Calculated properties

Calculations on a freestanding (001)-oriented Hf₀.₅Zr₀.₅O₂ thin film 6 cation layers thick, cut from the ferroelectric orthorhombic Pca2_1 phase ([001] polar axis, Hf and Zr on alternating atomic planes, coverage per 26 Å² of 1 OH⁻ (positive face) and 1 H⁺ (negative face)) with r2SCAN+rVV10 (remark: not checked against measurements; rough, as the bare film leaves this phase) yield an energy change from the bare film (per pair of charges put on the faces, taking up H2O, negative if favorable) of -1.014 eV.